{"compound": "tetragonal intermetallic Ta2Nb2Mn", "space_group": "I4/mmm, No. 139", "method": "r²SCAN", "density of states within about 0.2 eV of the Fermi level [states/eV per atom]": 0.784}
{"compound": "monoclinic Ge3Se4", "space_group": "C2/m, No. 12", "system": "(110) surface, 3.6-Å-thick slab", "method": "LDA", "remark": "doubtful: it includes the strain energy of another functional's geometry", "surface energy [J/m²]": 0.42}
{"compound": "orthorhombic lithium oxide (LiO3)", "space_group": "Imm2, No. 44", "method": "GGA-PBEsol", "density of states within about 0.2 eV of the Fermi level [states/eV per atom]": 0.188, "mean Fermi velocity [10⁵ m/s]": 3.539}
{"compound": "trigonal intermetallic Sr2PtSn6", "space_group": "P-3m1, No. 164", "system": "(0001) surface, 12.0-Å-thick slab", "method": "r2SCAN+SOC", "remark": "doubtful: the cells may differ in a second way, such as a distortion that only some of them made, so their differences needn't come from the stated change", "density of states within about 0.2 eV of the Fermi level [states/eV per atom]": 0.548}
{"compound": "Cr4N", "space_group": "Fdd2", "system": "(010) surface, 6.9 Å film", "method": "GGA-PBEsol", "surface energy [J/m²]": 3.21}
{"compound": "monoclinic intermetallic MgAg5Ga6", "space_group": "C2/m, No. 12", "system": "(010) surface, 8.8-Å-thick slab", "method": "r²SCAN", "remark": "doubtful", "density of states within about 0.2 eV of the Fermi level [states/eV per atom]": 0.328}
{"compound": "hexagonal La2O3", "system": "Si_{O} center (6-fold site), with 11.1% silicon", "method": "r²SCAN", "calculated widest gap near the Fermi level [eV]": 0.988, "calculated gap between filled and empty levels [eV]": 0.000, "lab value": "undoped La2O3 (P-3m1): band gap = 6.0 eV (indirect, approximate)"}
{"compound": "orthorhombic intermetallic Pd2In", "space_group": "Pnma, No. 62", "system": "(010) surface, 10.4-Å-thick slab", "method": "PET-MAD-S 1.6 (machine-learned potential)", "surface energy [J/m²]": 1.35}
{"compound": "Mg3Y3CuSi2", "space_group": "P-62m", "system": "neutral Cu-on-Y antisite, 27-atom cell, from the pure elements", "method": "PET-OMAD-S (machine-learned potential)", "formation energy [eV]": 2.77}
{"compound": "hexagonal calcium bismuth antimonide (Ca3Bi2Sb)", "space_group": "P63/mcm, No. 193", "system": "(10-10) surface, 7.2-Å-thick slab", "method": "r2SCAN+SOC", "remark": "doubtful: it includes the strain energy of another functional's geometry", "surface energy [J/m²]": 0.62}
{"compound": "α-AgVO3", "space_group": "C2/c", "method": "HISS", "calculated smallest direct gap [eV]": 3.877}
{"compound": "HfTa4C5", "space_group": "I4/m", "system": "(110) surface, 10.0 Å film", "method": "r²SCAN", "density of states within about 0.2 eV of the Fermi level [states/eV per atom]": 0.337}